Calculated properties

amorphous InGaZnO4 (a-InGaZnO4), O atom (neighbours In at 2.09 Å (which has 5 O), In at 2.11 Å (6 O), In at 2.12 Å (6 O); 2.71 Å from the defect) at interstitial H (charge -1; as H on metal; nearest metals Zn at 1.7 Å, In at 1.9 Å, Zn at 2.4 Å, In at 3.1 Å and Ga at 3.5 Å); LAK on r²SCAN geometries (remark: such values missed their lab check; a learned potential made the glass; usually not the lowest form at this charge); ¹⁷O C_Q 5.15 MHz; η_Q 0.73